Calculations on CsHAs2MoO9 [P2_1/c] with DFT-HSE06 yield a calculated band-gap energy of 5.0 eV.
With DFT-PBEsol, we obtain for LaY2ScP4 [Imma] (under biaxial strain of -0.75% in the (001) plane) a calculated band-gap energy of 0.0 eV.
Calculations on Ca2Ni6SnC [R-3m] (under biaxial strain of +2.4% in the (0001) plane) with PBEsol+DMFT yield a calculated band-gap energy of 0.0 eV.
With PBEsol+DMFT, we obtain for Ir3PtNi2 [P3m1] a calculated band-gap energy of 0.0 eV.
With GW (G0W0 from PBEsol), we obtain for a free-standing 2D crystal of ScGeBiTe4 (+0.5% equibiaxial in-plane strain) (remark: doubtful: the step to a band edge, which was taken from another method's bands, may not hold here) a calculated band-gap energy of 1.4 eV.
With DFT-PBEsol, we obtain for TlPrCdSe3 [Cmcm] (on the lattice of CsPrCdSe3) a calculated band-gap energy of 0.0 eV.
With LAK, we obtain for rock-salt TaN (at p = 2.5 GPa) a calculated band-gap energy of 0.0 eV. When TaN (NaCl type, Fm-3m) at ambient pressure is measured, the band gap is 0 eV (a metal, no gap).
With r²SCAN+D4, we obtain for C7H6N4Se [P-1] a calculated band-gap energy of 2.0 eV.
Calculations on LiAgCuTaTe4 [P222] with DFT-HSE06 yield a calculated band-gap energy of 1.7 eV.
Calculations on CuZn2P2O8 [P-1] (under biaxial strain of -1.2% in the (100) plane) with DFT-r2SCAN yield a calculated band-gap energy of 1.6 eV.
With HSE06+D3(BJ), we obtain for CuInSb [I4mm] a calculated band-gap energy of 0.0 eV.
Calculations on IrNiFe2Ag3 [Cm] with PBEsol+DMFT yield a calculated band-gap energy of 0.0 eV.
With DFT-PBEsol, we obtain for Nd2Cu2Cd [Immm] a calculated band-gap energy of 0.0 eV.
With SOGGA, we obtain for C4H5N3O5 [P-1] (under biaxial strain of -2.4% in the (001) plane) a calculated band-gap energy of 2.6 eV.
With HSE06+D3(BJ), we obtain for C12H8O4S4 [C222_1] (under biaxial strain of +1.2% in the (001) plane) a calculated band-gap energy of 2.5 eV.
Calculations on TiAlN2 [Cm] with DFT-r2SCAN yield a calculated band-gap energy of 0.0 eV.
Calculations on Li2SiS3 [Cmc2_1] with DD-r²SCANH yield a calculated band-gap energy of 5.0 eV.
Calculations on YCuAl4Ge2 [R-3m] with DFT-HSE06 yield a calculated band-gap energy of 0.0 eV.
Calculations on Ru6Cd5P [Immm] with HISS yield a calculated band-gap energy of 0.0 eV.
Calculations on Mn3Al3SiGe2 [Fmm2] with PBEsol0 yield a calculated band-gap energy of 2.7 eV.
With DFT-HSE06, we obtain for Co5PtCu [I4mm] a calculated band-gap energy of 0.0 eV.
With DFT-HSE06, we obtain for NiSeO3 [Pnma] (under biaxial strain of -1.5% in the (001) plane) (remark: not the ground state) a calculated band-gap energy of 4.1 eV.
With DFT-r2SCAN, we obtain for Pb3CdSSe3 [Imm2] (uniaxial strain ε = +2% along [100]) a calculated band-gap energy of 1.2 eV.
Calculations on Nb2Re7 [P-3m1] with rSCAN yield a calculated band-gap energy of 0.0 eV.
Calculations on cubic perovskite RbNiF3 with DFT-r2SCAN yield a calculated band-gap energy of 3.1 eV.
With DFT-HSE06, we obtain for Rh3GaGe2 [P6/mmm] a calculated band-gap energy of 0.0 eV.
Calculations on Co3Ga [Fm-3m] with DFT (LDA) yield a calculated band-gap energy of 0.0 eV.
With DFT-r2SCAN, we obtain for Cs6BiSbSe6 [R3m] a calculated band-gap energy of 2.0 eV.
Calculations on Ta3WS6 [R3] with WC yield a calculated band-gap energy of 0.0 eV.
Calculations on ScBiS3 [R3c] (+2% biaxial strain in the (0001) plane, other dimensions held) with B3LYP yield a calculated band-gap energy of 2.9 eV.
Calculations on DyCu2Si2 [I4/mmm] (uniaxial strain ε = -1% along [001]) with PBEsol+SOC yield a calculated band-gap energy of 0.0 eV.
Calculations on C12H6N2O2S2 [P2_1/c] (at p = 2 GPa) with r²SCAN0 yield a calculated band-gap energy of 2.3 eV.